Simulation summary

CaSi<sub>2</sub>O<sub>5</sub> (space group Pbam, no. 55) by r2SCAN meta-GGA → calculated Kane energy of the transition across the least direct gap 0.00 eV
zinc azide (space group C2, no. 5) by r2SCAN meta-GGA → calculated Kane energy of the transition across the least direct gap 0.04 eV
ordered CdTe<sub>0.875</sub>S<sub>0.125</sub> (space group F-43m, no. 216) by r2SCAN meta-GGA → calculated Kane energy of the transition across the least direct gap 6.39 eV
Cd<sub>4</sub>BeTe<sub>5</sub> (space group I-4, no. 82) by r2SCAN meta-GGA → calculated Kane energy of the transition across the least direct gap 12.49 eV
Hg<sub>2</sub>CdTe<sub>3</sub> (space group Imm2, no. 44) by r2SCAN meta-GGA → calculated Kane energy of the transition across the least direct gap 11.75 eV
SrCd<sub>2</sub>P<sub>2</sub> (space group P-3m1, no. 164) by r2SCAN meta-GGA → calculated Kane energy of the transition across the least direct gap 6.52 eV
TiGeO4 (space group I41md) by r2SCAN meta-GGA → calculated Kane energy of the transition across the least direct gap 0.00 eV
SbAsTe<sub>3</sub> (space group C2/m, no. 12) by r2SCAN+rVV10 → calculated Kane energy of the transition across the least direct gap 1.72 eV
chalcopyrite lithium indium telluride (space group I-42d, no. 122) by r2SCAN meta-GGA → calculated Kane energy of the transition across the least direct gap 2.72 eV
Sb4Te3S3 (space group Pmc21) by r2SCAN meta-GGA → calculated Kane energy of the transition across the least direct gap 0.26 eV
ordered Mg<sub>0.5</sub>Cd<sub>0.5</sub>Te (space group P-4m2, no. 115) by r2SCAN+rVV10 → calculated Kane energy of the transition across the least direct gap 7.83 eV
Sr3Y2Ge3O12 (space group Ia-3d) by r2SCAN meta-GGA → calculated Kane energy of the transition across the least direct gap 0.25 eV